rhombohedral Sr₂LiO₂Br in R-3m, no. 166 by DFT (r2SCAN) → m_e* 0.49 mₑ
hexagonal Mn₃SnGe₂ in P6/mmm, no. 191 by PBEsol+SOC → D(E) averaged from about 0.2 eV below to about 0.2 eV above E_F 0.486 states/eV per atom, largest atomic spin magnetic moment 2.091 μB, maximum absolute local orbital moment 0.028 μB
monoclinic NiSc₂S₄ in C2/m, no. 12 by rVV10 (remark: not the ground state) → bulk modulus K 49 GPa
SrRuTeO6 in P312 by DFT (r2SCAN) → orientationally averaged effective hole mass (harmonic average) 1.760 mₑ, largest atomic spin magnetic moment 1.300 μB
trigonal Ca₃Cu₂Zn₂P₄ in P-3m1, no. 164, uniaxial strain ∥ [0001]: -1.5% by PET-MAD-S 1.6 (machine-learned potential) → strain energy per atom 1.289 meV atom⁻¹, tension-positive uniaxial stress -1.476 GPa
hexagonal vanadium monoselenide (VSe) in P6₃/mmc, no. 194, uniaxial strain ∥ [0001]: +1% by r2SCAN-L (remark: not the ground state) → total magnetic moment per atom 1.4 μ_B/atom
trigonal Nb₂Ru in P-3m1, no. 164, at 6 gigapascals by HISS → calculated band-gap energy 0.0 eV
orthorhombic Ti₂Pb in Cmcm, no. 63 by MS-PBEl → D(E) averaged from about 0.2 eV below to about 0.2 eV above E_F 1.199 states/eV per atom